Computed values

Crystal & Method & Remark & Energy change on exchange with a surface atom [eV] \\
\hline
isolated Co adatom on Al(111) whose top layer contains Mo at a fraction of 1/4 & DFT (PBEsol) & the adatom is metastable, as it's lower once it enters or rearranges the surface; the adatom is partly embedded, or the surface buckles under it; functionals disagree on its spin; the added element's arrangement is assumed & -0.848 \\
single Sb atom adsorbed on Ag(100) & r²SCAN+rVV10 & - & 0.456 \\
isolated V adatom on Rh(110) & DFT (PBEsol) & the adatom is metastable, as it's lower once it enters or rearranges the surface; functionals disagree on its spin & -0.477 \\
single Al atom adsorbed on Cu(110) & r²SCAN+rVV10 & - & -0.195 \\